First-principles data

Crystal  Symmetry  System  Method  Remark  Result
Pb3S2Se  P-3m1  In substituting for Pb (next to 6 S), 1 in 12  PET-OMat-S (machine-learned potential)  -  substitution energy E_sub 0.51 eV
monoclinic Zr2Nb3Si2N3  Cm  -  GGA-PBEsol  -  mass per unit volume 6.873 g/cm^3; average distance from each atom to its closest neighbor 2.233 Å; lattice constant a 10.17 Å; lattice parameter b 3.163 Å; lattice parameter c 9.702 Å; β angle of the conventional unit cell 120.0 degrees
orthorhombic Ga3PAs2(010) surface  Imm2  d_slab = 18.0 Å  HSE06@PBE  -  computed minimum vertical band gap 1.628 eV
oP10-FeB4  -  -  GGA-PBE  -  mean density of states in a window of roughly ±0.2 eV centred on EF 0.314 states/eV per atom
monoclinic In6Se5S  Cm  2D form, N = 2 layers  SevenNet-0+D3(BJ) (machine-learned potential)  -  energy of cleavage 0.29 J m-2
WMo3S4Te4  Pm  neutral Mo vacancy (site 2 of 3), 24-atom cell, from the pure elements  rev-vdW-DF2  -  ΔEf 3.55 eV
tetragonal MgGaN(100) surface  P4/nmm  d_slab = 4.8 Å  SevenNet-l3i5 (machine-learned potential)  -  surface energy σ 0.94 J m-2
InAlAsSb  R3m  -  SevenNet-l3i5 (machine-learned potential)  -  formation energy per atom -0.24 eV atom⁻¹
langasite-type Ba3Zn3P2TeO14  -  substitutional Bi impurity at the P site, 1 in every 4 substituted  PW91  doubtful: it includes the strain energy of another functional's geometry  substitution energy E_sub 7.89 eV
AlCu  Pmmn  (001) surface, 5.2 Å film  PBE+D3(BJ)  -  WF 3.77 eV
In4GaAlN6  P3m1  -  LDA  -  lattice constant a 3.365 Å; lattice parameter c 16.54 Å
orthorhombic Sr2HfO4(010) surface  Pbam  d_slab = 5.2 Å  PBE0@PBE  -  conduction band minimum below the vacuum level 1.04 eV
VNbO4  Imm2  -  LAK  doubtful: it includes the strain energy of another functional's geometry  formation energy per atom -2.84 eV atom⁻¹
cubic Ni2AgSn(110) surface  Fm-3m  d_slab = 4.3 Å  BLYP  -  mean density of states in a window of roughly ±0.2 eV centred on EF 0.529 states/eV per atom
rhombohedral GeSb2Se4  R-3m  -  PET-OMAD-S (machine-learned potential)  doubtful: it relaxed to a cell whose proportions differ from the given one's by over 8%  G_Hill 13.88 GPa; Young's modulus (Voigt–Reuss–Hill average) 38.20 GPa; elastic stiffness constant C11 73.41 GPa; elastic stiffness constant C12 37.36 GPa; elastic stiffness constant C13 46.06 GPa; elastic stiffness constant C33 57.13 GPa
tetragonal ZrTaC2(110) surface  P4/mmm  d_slab = 6.9 Å  LDA  doubtful: it includes the strain energy of another functional's geometry  surface energy σ 1.92 J m-2